* rhombohedral Y3Mn3S8 (R-3m): N12 (remark: not the ground state) density of states within about 0.4 eV of the Fermi energy 0.267 states/eV per atom, spin polarization ratio near the Fermi energy 29.75 %, highest spin moment of any atom 4.111 μ_B
* ZrMoSi4C6 (Pmm2), Sc substituting for Zr, 1 in 4: r²SCAN density of states within about 0.4 eV of the Fermi energy 0.194 states/eV per atom
* monoclinic Ag2Se3STa2O14 (Pm): MACE-MPA-0+D3(BJ) (machine-learned potential) polycrystalline shear modulus in the Voigt-Reuss-Hill approximation 28.89 GPa, VRH Young's modulus 68.21 GPa, highest Gamma-point phonon wavenumber of the calculated cell 906.1 1/cm, ΔH_mix relative to AgSe2TaO7 (Cmcm) and AgS2TaO7 (Cmcm) 1.008 meV atom⁻¹, Hill-averaged Poisson ratio 0.180
* monoclinic Ba3LaO4 (C2/m), N_{i}^× defect, 32-atom supercell: OFR2 density of states within about 0.4 eV of the Fermi energy 0.129 states/eV per atom
* rhombohedral TaCoNiSi3 (R3m), Al_{Si} defect (next to 3 Co and 1 Ni), 1 in every 12 substituted: r²SCAN energy of substitution 0.50 eV
* trigonal AgCu2 (P-3m1): rev-vdW-DF2 (remark: doubtful: it includes the strain energy of another functional's geometry) formation energy per atom 0.10 eV/atom
* LaFe (R-3m): r²SCAN (remark: doubtful: it relaxed to a cell whose proportions differ from the given one's by over 8%) formation energy per atom 0.20 eV/atom
* cubic ScZrGa4 (F-43m), W_{Zr} defect, 1 in every 4 substituted: r²SCAN density of states within about 0.4 eV of the Fermi energy 0.342 states/eV per atom
* triclinic Pb7S3Se2Te2 (P1), Cl_{Se} defect (site 1 of 2), 1 in every 4 substituted: GGA-PBEsol computed widest gap in the density of states around EF 0.321 eV, computed HOMO-LUMO gap 0.000 eV
* tetragonal CdHg4Se4Te (100) (I-4m2), 4.4 Å slab: r²SCAN computed Eg 1.33 eV
* zinc-blende CdS (F-43m), Te substituting for Cd, 1 in 16: PET-OMAD-S (machine-learned potential) energy of substitution 2.88 eV
* monoclinic Zr4Ta2Si5 (C2/m): HSE03+SOC density of states within about 0.4 eV of the Fermi energy 0.373 states/eV per atom
* orthorhombic Al8P6AsSb (Amm2), As_{P}^× defect (site 3 of 3), 32-atom supercell: HSE computed widest gap in the density of states around EF 1.524 eV, computed HOMO-LUMO gap 1.524 eV
* orthorhombic dibarium silicide (010) (Pnma), 10.5 Å slab: HSE ionization potential (IP) 2.19 eV
* rhombohedral MgZn6O7 (R3m), V_{Zn}^× defect (site 3 of 6), 42-atom supercell: PBEsol+D3 (remark: doubtful: the moment doesn't fit the electron count, so bands are partly filled on this k-mesh) computed widest gap in the density of states around EF 0.787 eV, computed HOMO-LUMO gap 0.000 eV
* InAl2NP2 (I-4m2): MACE-MPA-0+D3(BJ) (machine-learned potential) (remark: without LO-TO splitting) highest Γ-point phonon frequency 487 1/cm
* CaCuPtGe2 (I-4m2): PET-OMAD-S (machine-learned potential) polycrystalline shear modulus in the Voigt-Reuss-Hill approximation 28.09 GPa, VRH Young's modulus 76.67 GPa, elastic modulus C11 142.3 GPa, elastic modulus C12 42.05 GPa, elastic modulus C13 86.13 GPa, elastic modulus C33 160.6 GPa
* monoclinic SnGeSe2 (Cm), V_{Ge}^× defect (site 1 of 4), supercell size: 48 atoms, reference: pure elements: PET-MAD-S 1.6 (machine-learned potential) defect formation energy -0.32 eV
* monoclinic MgBrAt (C2/m): DFT-LDA formation energy per atom -1.39 eV/atom
* Cd2SnSiAs4 (I-42m), neutral Si-on-As antisite, 32-atom cell: r2SCAN+D3(BJ)-ATM density of states within about 0.4 eV of the Fermi energy 0.198 states/eV per atom
* trigonal Rb2LiTiCl6 (P-3m1), Rb_{i}^× defect, 30-atom supercell: GGA-PBEsol total magnetic moment per cell 4 μ_B, highest spin moment of any atom 1.040 μ_B
* tetragonal Zr2NiAl8 (P4/mmm), V_{Al}^× defect (site 2 of 3), supercell size: 33 atoms, reference: pure elements: r2SCAN+SOC defect formation energy 1.30 eV
* BaAgSi (Immm), (100) surface, 4.5 Å film: r2SCAN+SOC (remark: doubtful) density of states within about 0.2 eV of the Fermi energy 0.546 states/eV per atom
* La2Ni4P3 (I-4m2): MACE-MPA-0 (machine-learned potential) wavenumber of the lowest-lying optical phonon at the Brillouin zone centre (negative if imaginary) 71.65 1/cm
* AlBNP (P3m1), Zn substituting for B, 1 in 9: SCAN (remark: doubtful: the moment doesn't fit the electron count, so bands are partly filled on this k-mesh) total magnetic moment per cell 0.555 μ_B, highest spin moment of any atom 0.047 μ_B
* orthorhombic Au3Ag (Cmmm), Ag_{i}^× defect, Au-rich limit, 32-atom supercell: WC (remark: doubtful: it includes the strain energy of another functional's geometry) defect formation energy 3.80 eV
* monoclinic Cd2HgSe3 (P21), Cd_{Hg}^× defect, supercell size: 24 atoms, reference: pure elements: r²SCAN defect formation energy -1.04 eV
* rhombohedral Pt2AuCu (11-20) (R-3m), 12.4 Å slab: HISS computed Eg 0.00 eV
* 9R-barium ruthenate, Co_{Ru} defect (site 1 of 2), 16.7% Co substitution: r²SCAN (remark: doubtful) density of states within about 0.4 eV of the Fermi energy 0.323 states/eV per atom, spin polarization ratio near the Fermi energy 26.43 %, total magnetic moment per cell 2.927 μ_B, highest spin moment of any atom 1.430 μ_B
* cubic RhAsTe (001) (P213), 12.3 Å slab: SevenNet-0+D3(BJ) (machine-learned potential) E_surf 1.05 J/m²
* Zr2FePtSb2 (I-42d): r²SCAN orientationally averaged effective hole mass (harmonic average) 1.156 m0
* tetragonal CsKMnCl4Br2 (I-4m2): TM total magnetic moment per atom 0.33 Bohr magnetons per atom